Formula; Symmetry; Case; Method; Remark; Result
Al3InAs2Sb2; Pmm2; -; GGA-PBE; -; "directionally averaged hole effective mass (harmonic mean) 0.117 m_e; G_Hill 30.17 GPa; modulus of elasticity (Hill average) 76.06 GPa; Voigt-Reuss-Hill Poisson ratio ν_VRH 0.260; Vickers hardness (empirical model) 4.556 GPa; longitudinal sound speed in the polycrystalline material 4.631 km/s"
ordered ZnS0.8Se0.2; Imm2; -; GGA-PBEsol; -; directionally averaged hole effective mass (harmonic mean) 0.361 m_e
ordered Sn0.5Si0.5O2; C222_1; -; RPBE; -; directionally averaged hole effective mass (harmonic mean) 3.528 m_e
ordered Sc0.5In0.5N; P3m1; -; r2SCAN+D3(BJ)-ATM; doubtful; directionally averaged hole effective mass (harmonic mean) 0.586 m_e
Pt2Ti2GeSi; R3m; -; r2SCAN+rVV10+SOC; -; directionally averaged hole effective mass (harmonic mean) 0.654 m_e
Ca4SbAsSe; P3m1; -; LDA; doubtful; directionally averaged hole effective mass (harmonic mean) 4.557 m_e
PdRbCsCl6; F-43m; -; LDA+SOC; doubtful; directionally averaged hole effective mass (harmonic mean) 1.678 m_e
rhombohedral AlBiO3; -; -; GGA-PBE; -; directionally averaged hole effective mass (harmonic mean) 1.965 m_e
ordered GeSe0.25S0.75; R3m; -; GLLB-SC; -; directionally averaged hole effective mass (harmonic mean) 0.173 m_e
Al3In2ScN6; P3m1; -; r²SCAN; -; directionally averaged hole effective mass (harmonic mean) 0.556 m_e
Ge4SnSiN8; R3m; -; GGA-PBE; -; "directionally averaged hole effective mass (harmonic mean) 0.747 m_e; G_Hill 152.8 GPa; modulus of elasticity (Hill average) 369.1 GPa; elastic stiffness c11 443.7 GPa; elastic stiffness c12 116.4 GPa; elastic stiffness c13 79.84 GPa"
GaS; P-6m2; 2D form, 2-layer; PBE+D3(BJ); -; directionally averaged hole effective mass (harmonic mean) 3.974 m_e
ordered Hf0.5Ti0.5S2; P2/m; 2D form, 1-layer-thick film; PBE+D3(BJ); -; directionally averaged hole effective mass (harmonic mean) 0.188 m_e
Sb2Te3; R-3m; 2D form, 2-layer; optB88-vdW; -; directionally averaged hole effective mass (harmonic mean) 0.214 m_e
SnPbCaSrO6; Cm; -; PBE+D3(BJ); doubtful; directionally averaged hole effective mass (harmonic mean) 2.322 m_e
Zn2CdMgS4; P3m1; -; GGA-PBEsol; -; "directionally averaged hole effective mass (harmonic mean) 0.499 m_e; G_Hill 22.71 GPa; modulus of elasticity (Hill average) 61.25 GPa; elastic stiffness c11 98.02 GPa; elastic stiffness c12 51.92 GPa"